DFT results

Li₄AgInSn₂ in R3̄m by PBEsol => average DOS within approximately ±0.4 eV of the Fermi level 0.278 states/eV per atom
Fe₅Co₄Ni in Cmmm, point defect Mn(Fe) (next to 4 Co and 4 Ni), Mn doping level: 20% by LDA => average DOS within approximately ±0.4 eV of the Fermi level 0.948 states/eV per atom, degree of spin polarisation around EF -47.46 %, net magnetic moment of the simulation cell (spin only) 21.36 Bohr magnetons, maximum atom-resolved spin moment 2.974 Bohr magnetons
alpha-iron, point defect Mo(Fe), on 1 of 32 sublattice sites by LDA (remark: doubtful) => average DOS within approximately ±0.4 eV of the Fermi level 0.927 states/eV per atom
Sn2Cu5Te7 in C2, In substituting for Cu (site 2 of 3), 10% In by r2SCAN => average DOS within approximately ±0.4 eV of the Fermi level 0.186 states/eV per atom
Au2Bi in Fd-3m, neutral Bi-on-Au antisite, 24-atom cell by PBE (remark: doubtful) => average DOS within approximately ±0.4 eV of the Fermi level 0.368 states/eV per atom
Si₃C in P4̄m2 by PBE => average DOS within approximately ±0.4 eV of the Fermi level 0.121 states/eV per atom
Nb₂AsP in Imm2, point defect S(As), on 1 of 9 sublattice sites by r2SCAN => average DOS within approximately ±0.4 eV of the Fermi level 0.259 states/eV per atom
fluorite-type nickel disilicide, point defect Siᵢ⁰, supercell of 24 atoms by LDA => average DOS within approximately ±0.4 eV of the Fermi level 0.329 states/eV per atom
monoclinic BaBiO3 in C2/m, N substituting for O (3-fold site), 4.17% N by r2SCAN => average DOS within approximately ±0.4 eV of the Fermi level 0.096 states/eV per atom
HfMoWTiO₈ in Pm by PBEsol => average DOS within approximately ±0.4 eV of the Fermi level 0.478 states/eV per atom, degree of spin polarisation around EF 16.88 %
VMoS₂Se₂ in P6̄m2 by optB88-vdW => average DOS within approximately ±0.4 eV of the Fermi level 0.247 states/eV per atom, degree of spin polarisation around EF -13.47 %, maximum atom-resolved spin moment 0.888 Bohr magnetons
Ti₂TaAlC₂ in P6₃mc by PBEsol => average DOS within approximately ±0.4 eV of the Fermi level 0.326 states/eV per atom
YPtSn in F4̄3m by SCAN => average DOS within approximately ±0.4 eV of the Fermi level 0.845 states/eV per atom
ZrSiO in P4/nmm, neutral Zr vacancy, 24-atom cell by r2SCAN => average DOS within approximately ±0.4 eV of the Fermi level 0.161 states/eV per atom
Ti₆C₅N in C2/m, point defect S(C) (site 1 of 3), on 1 of 15 sublattice sites by r2SCAN => average DOS within approximately ±0.4 eV of the Fermi level 0.227 states/eV per atom
ZrSSe in P6̄m2, point defect Va(Se)⁰, supercell of 24 atoms by PBE+D3(BJ) => average DOS within approximately ±0.4 eV of the Fermi level 0.393 states/eV per atom
rutile-type iridium oxide, point defect Va(Ir)⁰, supercell of 24 atoms by optB88-vdW => average DOS within approximately ±0.4 eV of the Fermi level 0.562 states/eV per atom
CrMo₃C₂N₂ in P3̄m1, point defect O(N), on 1 of 8 sublattice sites by LAK (remark: doubtful) => average DOS within approximately ±0.4 eV of the Fermi level 0.325 states/eV per atom
Sr2TiNbO6 in I4/m, Y substituting for Sr, 12.5% Y by PBEsol => average DOS within approximately ±0.4 eV of the Fermi level 0.254 states/eV per atom
BiSb3Te6 in Cm, neutral Te vacancy (site 4 of 6), 30-atom cell by PBE+D3(BJ) (remark: doubtful: the average over energy may be far from the value at the Fermi level itself, and can even change the other way) => average DOS within approximately ±0.4 eV of the Fermi level 0.265 states/eV per atom
Co₄NiSi₁₀ in P1̄, point defect Siᵢ⁰, supercell of 30 atoms by LDA => average DOS within approximately ±0.4 eV of the Fermi level 0.229 states/eV per atom
HfZrC in Pmn2₁, point defect Ta(Hf), on 1 of 8 sublattice sites by r2SCAN => average DOS within approximately ±0.4 eV of the Fermi level 0.544 states/eV per atom
C5Si7 in P3m1 by PBEsol => average DOS within approximately ±0.4 eV of the Fermi level 0.181 states/eV per atom
In₄P₃N in P4̄3m, point defect Va(P)⁰, supercell of 32 atoms by PBEsol => average DOS within approximately ±0.4 eV of the Fermi level 0.140 states/eV per atom